Q: What does LAK on r2SCAN geometries give for an O atom (bonded to 2 In, 1 Ga and 1 Zn at 1.91 to 2.20 Å) in amorphous oxide with a metal composition of In:Ga:Zn = 1:2:1 (pristine structure from quench run 7) (remark: such values missed their lab check; a learned potential made the glass)?
A: The quadrupole coupling C_Q of ¹⁷O is -2.36 MHz.

Q: What does HSE06 on r2SCAN geometries give for an O atom (bonded to 1 In and 2 Ga; 3.82 Å from the defect) at interstitial H (charge -1; as a hydroxyl; nearest metals Ga at 2.5 Å, In at 2.7 Å, Ga at 2.7 Å, In at 2.9 Å and Ga at 3.1 Å) in amorphous In-Ga-Zn oxide (In:Ga:Zn = 3:1:1) (remark: such values missed their lab check; a learned potential made the glass; it may ionize in a larger cell; metals trap two of the electrons, and in HSE06 such forms are almost never as stable as charge +1; includes a lasting rearrangement of the glass)?
A: The quadrupole coupling C_Q of ¹⁷O is 4.80 MHz.

Task: estimate the LAK on r2SCAN geometries result for an O atom (bonded to 1 In and 2 Zn at 1.92 to 2.06 Å) in non-crystalline In-Zn oxide of metal composition In:Zn = 1:1 (pristine structure from quench run 7) (remark: such values missed their lab check; a learned potential made the glass).
Answer: quadrupole coupling C_Q of ¹⁷O 3.23 MHz

Q: What does DFT (r2SCAN) give for an O atom (bonded to 4 In; 3.01 Å from the defect) at an O vacancy holding one H (charge -1; as H on metal; the missing O was bonded to 4 In; nearest metals In at 1.7 Å, In at 2.3 Å, In at 2.4 Å, In at 2.7 Å and In at 3.2 Å) in non-crystalline In-Ga oxide of metal composition In:Ga = 3:1 (remark: such values missed their lab check; a learned potential made the glass; it may ionize in a larger cell; metals trap two of the electrons, and in HSE06 such forms are almost never as stable as charge +1)?
A: The quadrupole coupling C_Q of ¹⁷O is 2.19 MHz and the field-gradient asymmetry η is 0.38.

Q: What does DFT (r2SCAN) give for an O atom (bonded to 1 In, 1 Ga and 1 Zn; 2.79 Å from the defect) at an O vacancy (charge +2; the missing O was bonded to 2 In and 1 Ga; nearest metals Ga at 2.0 Å, In at 2.4 Å, In at 2.4 Å, Zn at 3.1 Å and Ga at 3.3 Å) in amorphous oxide with a metal composition of In:Ga:Zn = 2:1:2 (remark: such values missed their lab check; a learned potential made the glass)?
A: The quadrupole coupling C_Q of ¹⁷O is 5.47 MHz and the field-gradient asymmetry η is 0.58.

Q: What does LAK on r2SCAN geometries give for an O atom (bonded to 4 In; 3.66 Å from the defect) at interstitial H (charge -1; as H on metal; nearest metals Zn at 1.8 Å, In at 2.0 Å, In at 3.3 Å, In at 3.3 Å and In at 3.4 Å) in non-crystalline In-Zn oxide of metal composition In:Zn = 5:1 (remark: such values missed their lab check; a learned potential made the glass; usually not the lowest form at this charge)?
A: The quadrupole coupling C_Q of ¹⁷O is 2.26 MHz.

Q: What does HSE06 on r2SCAN geometries give for an O atom (bonded to 2 Ga and 1 Zn; 3.36 Å from the defect) at an O vacancy (charge 0; the missing O was bonded to 2 Ga and 1 Zn; nearest metals Zn at 1.3 Å, Ga at 1.6 Å, Ga at 2.8 Å, Ga at 3.2 Å and Ga at 3.5 Å) in non-crystalline Ga-Zn oxide of metal composition Ga:Zn = 2:1 (remark: such values missed their lab check; a learned potential made the glass; includes a lasting rearrangement of the glass)?
A: The quadrupole coupling C_Q of ¹⁷O is -5.52 MHz.

Task: estimate the r2SCAN with semicore states result for an O atom (bonded to 5 Zn at 2.00 to 2.19 Å) in non-crystalline In-Zn oxide of metal composition In:Zn = 1:3 (pristine structure from quench run 7) (remark: such values missed their lab check; a learned potential made the glass).
Answer: quadrupole coupling C_Q of ¹⁷O 1.57 MHz

Task: estimate the DFT (r2SCAN) result for an O atom (bonded to 2 In and 1 Zn; to 3 In and 1 Zn without the defect; 2.74 Å from the defect) at an O vacancy holding one H (charge -1; as H on metal; the missing O was bonded to 3 In and 1 Zn; nearest metals Zn at 1.7 Å, In at 1.9 Å, In at 2.0 Å, In at 2.4 Å and Ga at 3.7 Å) in amorphous oxide with a metal composition of In:Ga:Zn = 2:1:1 (remark: such values missed their lab check; a learned potential made the glass; it may ionize in a larger cell; metals trap two of the electrons, and in HSE06 such forms are almost never as stable as charge +1).
Answer: quadrupole coupling C_Q of ¹⁷O 4.95 MHz and field-gradient asymmetry η 0.06

Task: estimate the DFT (r2SCAN) result for an O atom (bonded to 2 In and 1 Zn; 3.74 Å from the defect) at an O vacancy (charge +2; the missing O was bonded to 1 In and 3 Zn; nearest metals Zn at 1.8 Å, Zn at 2.0 Å, In at 2.7 Å, Zn at 2.7 Å and In at 3.3 Å) in amorphous In-Zn oxide (In:Zn = 2:1) (remark: such values missed their lab check; a learned potential made the glass; the sign means little, as η is near 1).
Answer: quadrupole coupling C_Q of ¹⁷O -4.52 MHz and field-gradient asymmetry η 0.99

Q: What does LAK on r2SCAN geometries give for an O atom (bonded to 1 Ga and 2 Zn; 3.64 Å from the defect) at an O vacancy (charge +2; the missing O was bonded to 1 Ga and 2 Zn; nearest metals Ga at 1.9 Å, Zn at 2.6 Å, Zn at 3.0 Å, Ga at 3.0 Å and Zn at 3.6 Å) in non-crystalline Ga-Zn oxide of metal composition Ga:Zn = 1:2 (remark: such values missed their lab check; a learned potential made the glass)?
A: The quadrupole coupling C_Q of ¹⁷O is 4.77 MHz.

Q: What does DFT (r2SCAN) give for an O atom (neighbours Zn at 1.90 Å (which has 4 O), Zn at 1.92 Å (4 O), Zn at 2.00 Å (3 O), Zn at 2.00 Å (4 O); 2.61 Å from the defect) at an O vacancy (charge 0; the missing O was bonded to 4 Zn; nearest metals Zn at 1.6 Å, Zn at 1.7 Å, Zn at 1.8 Å, Zn at 2.5 Å and In at 3.0 Å) in amorphous In-Zn oxide (In:Zn = 1:5) (remark: such values missed their lab check; a learned potential made the glass; it may ionize in a larger cell)?
A: The quadrupole coupling C_Q of ¹⁷O is -1.37 MHz and the field-gradient asymmetry η is 0.80.